Calculated properties

Zr3Mo7S18 (space group Cm) by r2SCAN → calculated band gap 0.4 eV